Simulation summary

Within harmonic transition-state theory on rev-vdW-DF2, the reaction Ru(PhEt)(chd)* → Ru(PhEt)* + chd* on Ru(10-15) precovered with 5.9 O per nm² (1.69 nm² cell, PhEt: ethylbenzene, chd: 1,3-cyclohexadiene) (remark: this method missed its lab check on clean surfaces' barriers; the barrier may be far too high, as the path may not begin at the reactant's lowest pose; the layer rearranges into a higher form than its reference, and a lower one may exist; the search may have missed a lower arrangement of the layer; only an estimate, as no saddle converged; may be too fast, as any rise to the separated fragments isn't counted) is found to have a log10 of the reaction probability per collision from the gas (300 °C, if the layer doesn't block it) of 0.0.